monoclinic Ta₃VS₁₀ (Pm) / HSE06+D3 / mean Ta–neighbor distance (5 nearest neighbors): 2.374 Å
rhombohedral CsHSe (11-20) surface (R3m), 8.4 Å film / sX-LDA / calculated lowest direct bandgap: 3.044 eV
trigonal ZrSnPtSe₆ (P3m1), gallium on the platinum site, 1 in 4 / HSE06+D3(BJ) / calculated maximum bandgap in the neighbourhood of the Fermi energy: 0.202 eV / calculated occupied-unoccupied gap: 0.000 eV
rhombohedral Ag₆Al (0001) surface (R-3), 7.0 Å film / HSE06 hybrid DFT (remark: doubtful: it includes the strain energy of another functional's geometry) / γ_surf: 0.8 J m-2
trigonal Zr₃MoAl₂N₂ (11-20) surface (P3m1), 6.4 Å film / r2SCAN+D3(BJ)-ATM / calculated E_g: 0.0 eV
TiPtGa (P63/mmc), (11-20) surface, 4.4 Å film / TM / density of states within about 0.2 eV of the Fermi energy: 0.943 states/eV per atom
trigonal Hf₂NiCu₃Al₂ (11-20) surface (P3m1), 4.1 Å film / HSE06 hybrid DFT (remark: doubtful: it includes the strain energy of another functional's geometry) / γ_surf: 1.9 J m-2
tetragonal SrAuZnSi₂ (I-4m2), neutral strontium vacancy, 25-atom cell / HSE06 hybrid DFT / density of states within about 0.4 eV of the Fermi energy: 0.237 states/eV per atom
hexagonal HfV₂B₆ (10-10) surface (P6/mmm), 4.6 Å film / mBEEF / density of states within about 0.2 eV of the Fermi energy: 0.472 states/eV per atom
trigonal InGa₂AsSb₂ (P3m1), silicon on the gallium site (site 2 of 4), 1 in 12 / r2SCAN meta-GGA / cell length a: 4.336 Å / c lattice constant: 21.33 Å / average distance from the dopant site to its 4 nearest neighbors: 2.639 Å / atomic volume change ΔΩ/Ω_0: 0.502 %
monoclinic PdCuBr₆ (C2/m), 2D form, 2 layers / r2SCAN+rVV10 / electron affinity: 6.1 eV
tetragonal AgZn₂AlO₄ (I-42m), lead on the aluminum site, 1 in 4 / DD-r2SCANH / calculated occupied-unoccupied gap: 0.923 eV / net μ_spin per cell: 1 Bohr magnetons / largest local magnetic moment (spin contribution): 0.160 Bohr magnetons
Ba2CoTaO6 (Fm-3m), Sn substituting for Ta, 1 in 4 / r2SCAN meta-GGA / density of states within about 0.4 eV of the Fermi energy: 0.220 states/eV per atom / spin polarisation near the Fermi level: -48.28 % / net μ_spin per cell: 16.88 Bohr magnetons / largest local magnetic moment (spin contribution): 3.182 Bohr magnetons
orthorhombic In₂Ga₆As₃PSb₄ (Fmm2) / PET-OMat-S (machine-learned potential) / B_0: 49 GPa
tetragonal TiRh₂Al₃ (110) surface (P4/mmm), 8.3 Å film / r2SCAN meta-GGA / γ_surf: 2.0 J m-2
Fr5Br2I3 (C2/m), (110) surface, 15.2 Å film / HSE12 / ionization potential (IP): 6.0 eV
monoclinic BaCu₂Al (C2/m) / r2SCAN meta-GGA / B_0: 55 GPa
rhombohedral Li₈NbO₆ (R-3) / r2SCAN+rVV10 / density of states within about 0.4 eV of the Fermi energy: 0.394 states/eV per atom
hexagonal TaCo₆Ge₆ (10-11) surface (P6/mmm), 11.2 Å film / r2SCAN meta-GGA / mean NN distance: 2.380 Å / height difference between the highest and lowest nuclei in the film: 10.17 Å / minimum atomic pair distance r_min: 2.247 Å
cubic Ti₄Ir₇Si₆ (Im-3m), scandium on the titanium site, 1 in 8 / DFT-LDA / density of states within about 0.4 eV of the Fermi energy: 0.497 states/eV per atom
MgLaRhSi2 (I-4m2) / HISS / density of states within about 0.4 eV of the Fermi energy: 0.308 states/eV per atom
alpha-copper(I) tetrabromoaluminate (101) surface, 5.0 Å film / HSE06 hybrid DFT / ionization potential (IP): 7.2 eV
hexagonal TaNb₃C₂N₂ (P-6m2), neutral tantalum vacancy, 32-atom cell / mBEEF / density of states within about 0.4 eV of the Fermi energy: 0.324 states/eV per atom
tetragonal Ba₂Pt₃ZnSi₄ (P-4m2) / HSE12s / density of states within about 0.4 eV of the Fermi energy: 0.385 states/eV per atom
tetragonal HfMoN (P4/nmm) / PBEsol+U / density of states within about 0.4 eV of the Fermi energy: 0.392 states/eV per atom
La2RuIr3 (P63/mmc), In substituting for Ir, 16.7% In / HSE06 hybrid DFT / density of states within about 0.4 eV of the Fermi energy: 0.552 states/eV per atom
rhombohedral Mg₄IrCu₂ (0001) surface (R-3m), 21.1 Å film / HSE06 hybrid DFT (remark: doubtful: it includes the strain energy of another functional's geometry) / γ_surf: 0.8 J m-2
orthorhombic Ni₂BiS (Pmma), 2D form, 2 layers / r2SCAN+rVV10 / mean NN distance: 2.282 Å / vertical height h between the lowest and highest atoms: 10.15 Å / average spacing between adjacent layers: 6.606 Å
V2Mo2Al3 (R-3m), Ta substituting for Mo, 1 in 8 / DFT (PBEsol) / density of states within about 0.4 eV of the Fermi energy: 0.624 states/eV per atom
tetragonal Fe₅Si (101) surface (P4/mmm), 10.6 Å film / HSEsol / calculated E_g: 0.0 eV
rock salt niobium monocarbide (Fm-3m) / HSE06 hybrid DFT / B_0: 332 GPa; vs lab value: bulk modulus 296 GPa
orthorhombic Au₄Cu₂ZrPbTe₈ (Amm2) / r2SCAN meta-GGA / atomic volume: 31 Å³ per atom